Calculations on Ta5NbMo6(001) surface (Immm, #71) (20.3-Å-thick slab) with r2SCAN meta-GGA yield an electronic density of states near the Fermi level (within about 0.2 eV) of 0.718 states/eV per atom.
With GGA-PBEsol, we obtain for Sc3RhCu2(10-10) surface (P-3m1, #164) (3.9-Å-thick slab) an electronic density of states near the Fermi level (within about 0.2 eV) of 1.073 states/eV per atom.
With GGA-PBEsol, we obtain for CuAu-type NbIr(101) surface (9.1-Å-thick slab) (remark: doubtful: the cells may differ in a second way, such as a distortion that only some of them made, so their differences needn't come from the stated change) an electronic density of states near the Fermi level (within about 0.2 eV) of 0.880 states/eV per atom.
With TM, we obtain for a (100) film of PtZn3 (about 8 Å thick) (remark: doubtful) an electronic density of states near the Fermi level (within about 0.2 eV) of 0.262 states/eV per atom.
Calculations on Ca3Pt4Ga2 (C2/m, #12) with HSE06 hybrid DFT (remark: doubtful) yield an electronic density of states near the Fermi level (within about 0.2 eV) of 0.372 states/eV per atom.
With r2SCAN meta-GGA, we obtain for a (001) film of VPd (about 12 Å thick) an electronic density of states near the Fermi level (within about 0.2 eV) of 1.226 states/eV per atom.
With HSE06 hybrid DFT, we obtain for Rh3Pt(0001) surface (P63/mmc, #194) (4.4-Å-thick slab) (remark: doubtful) an electronic density of states near the Fermi level (within about 0.2 eV) of 0.659 states/eV per atom.
Calculations on MoIr3Al2(101) surface (P4/mmm, #123) (13.8-Å-thick slab) with MS-B86bl yield an electronic density of states near the Fermi level (within about 0.2 eV) of 0.375 states/eV per atom.
Calculations on BaPt4In6(001) surface (I-42m, #121) (14.9-Å-thick slab) with r²SCAN+SOC yield an electronic density of states near the Fermi level (within about 0.2 eV) of 0.471 states/eV per atom.
With SG4, we obtain for a (110)-oriented slab of Mg3Zn2In (~9 Å thick, indexed on the ordered crystal's axes, outermost Mg replaced by Ca) an electronic density of states near the Fermi level (within about 0.2 eV) of 0.426 states/eV per atom.
Calculations on Mn2Fe5Co (I4mm, #107) with GGA-PBEsol yield an electronic density of states near the Fermi level (within about 0.2 eV) of 0.953 states/eV per atom, a spin polarization near the Fermi level of 46.01 %, a G_VRH of 108.6 GPa, an E_Hill of 283.1 GPa, an elastic modulus C11 of 414.0 GPa and an elastic modulus C12 of 105.0 GPa.
Calculations on La2In(001) surface (Pnma, #62) (9.8-Å-thick slab) with BLYP yield an electronic density of states near the Fermi level (within about 0.2 eV) of 1.306 states/eV per atom.